PBE0-D3(BJ)//ωB97X-D3(BJ) gives the gas-phase electron-impact dissociative ionization Cu(C$_2$H$_4$) + e⁻ → Cu⁺ + C$_2$H$_4$ + 2e⁻ (remark: not checked against measurements) a thermochemical threshold energy at 0 K of 8.23 eV.
r2SCAN+rVV10 predicts that the etch step (*Ge)(*Si)SiCl2 + Cl(g) → (*Si)SiCl3 + *Ge• (Cl• breaking the Si-Ge back bond, from the Si side; once the site has reacted with 1 Cl2; Ge in place of one of the site's Si neighbours) on Si(100)-(2×1), with one Cl on each dimer atom (1.18 nm² cell) (remark: this method missed its lab check on barriers; includes the strain of a crowded layer; semilocal DFT tends to lower or remove radicals' barriers; without the halogen atom's spin-orbit coupling) has a transition-state energy (relative to the separated reactants) of -0.36 eV.
r2SCAN+rVV10//rev-vdW-DF2 gives CHC* on Co(0001) (remark: the same calculation in rev-vdW-DF2 missed its lab check) a formation energy (against CH4(g) and H2(g)) of 2.75 eV.
r2SCAN molecular dynamics predicts that one impact of a neutral 15 eV He atom on bare W(100) (incident along the normal, on a line that passes 1.18 Å from W at the top and 1.37 Å from W 1.5 Å below the top, slab at 0 K, depths below the host's highest atom, negative above it) (remark: one trajectory, not a mean) has a distance from the projectile to its nearest atom (at 0.5 fs) of 3.48 Å, a distance from the projectile to its nearest atom (at 2.9 fs) of 2.88 Å, a distance from the projectile to its nearest atom (at 5.3 fs) of 2.30 Å, a distance from the projectile to its nearest atom (at 7.8 fs) of 1.78 Å, a distance from the projectile to its nearest atom (at 10.4 fs) of 1.40 Å and a distance from the projectile to its nearest atom (at 13.4 fs) of 1.50 Å.
rev-vdW-DF2 on r2SCAN+rVV10 geometries predicts that one NO molecule in Si$_{40}$O$_{40}$N$_{18}$C$_{10}$H$_{14}$ model of amorphous SiOCN with 11 at.% hydrogen (lowest-energy interstitial site of one cell, centre 2.84 Å from the nearest pristine host atom, shortest contact with the host O···H 2.57 Å) (remark: not checked against measurements; the glass is a bond-switching model; the search can miss sites where the gas takes an electron or reacts) has a solution energy (from the free gas, negative if bound) of -0.33 eV.
B2GP-PLYP-D3(BJ)//ωB97X-D3(BJ) gives electron-impact dissociative attachment of GeF$_2$(OH)$_2$ gas forming GeF(OH)$_2$ and F⁻ (remark: not checked against measurements) a thermochemical threshold energy at 0 K of 2.06 eV.
PBEsol gives zinc blende Al0.83Sc0.17N with Y on 12.5% of the cation sites (stress-free, one quasi-random Al34Sc8Y6N48 cell) (remark: not checked against measurements) a lattice constant a of 4.559 Å.
rev-vdW-DF2 gives the Langmuir–Hinshelwood step N(CH$_3$)$_2$* + NH$_3$* → HN(CH$_3$)$_2$* + NH$_2$* on Mo(321) a N-H distance in the transition state (breaking bond) of 1.35 Å, a N-H distance in the transition state (forming bond) of 1.37 Å, a magnitude of the transition state's imaginary frequency (rigid slab) of 1308 cm-1, a net Bader charge on the adsorbate in the transition state of -0.56 e and a zero-point correction to the forward barrier of -0.11 eV.
r2SCAN+rVV10 predicts that wz-ZnO (under no external stress) (remark: this method missed its lab check) has an optical permittivity perpendicular to c of 4.39 and an optical permittivity along c of 4.45.
RPBE//rev-vdW-DF2 predicts that SiH$_3$Br* → SiH$_3$* + Br* on the Si-terminated Mo$_3$Si(110) surface (remark: not checked against measurements) has a reaction energy (each species adsorbed separately) of 0.08 eV.
RPBE//r2SCAN+rVV10 gives the reaction Ru(chd)(CO)3 → C9H7O3Ru* + H* (by C-H scission, on the surface's metal atoms; Ru(chd)(CO)3 = tricarbonyl(1,3-cyclohexadiene)ruthenium) on bare TiN(100) (1.16 nm² cell) (remark: r2SCAN+rVV10 missed its lab check on barriers; a higher saddle may lie on the way) an activation barrier (from the adsorbed state) of 1.22 eV and a transition-state energy (relative to the separated reactants) of 1.90 eV.
one-shot HSE06 on r2SCAN+rVV10 orbitals and geometries predicts that a freestanding (001)-oriented HfO$_2$ thin film 8 cation layers thick, cut from the ferroelectric orthorhombic Pca2_1 phase (polar direction c, 26 Å² surface cell with 1 H⁺ attached to the negative face and 1 OH⁻ to the positive face) (remark: not checked against measurements) has a surface energy (mean of both faces, relative to the crystal and free H2O at 0 K) of 1.29 J/m², an energy relative to the bulk monoclinic (P21/c) phase and free H2O at 0 K of 335.2 meV per cation and an energy of the crystal that it was cut from relative to the bulk monoclinic (P21/c) phase of 71.9 meV per cation.